First-principles data

LAK run on hcp Zn (P6_3/mmc) finished: density of states within about 0.4 eV of the Fermi energy = 0.167 states/eV per atom
PBEsol run on Fe3Ni4 (R-3m), Ga substituting for Fe (site 2 of 2), 16.7% Ga finished: density of states within about 0.4 eV of the Fermi energy = 1.054 states/eV per atom, spin polarization near EF = -37.77 %, total spin magnetic moment of the cell = 16.58 μB, maximum site-projected spin moment = 2.451 μB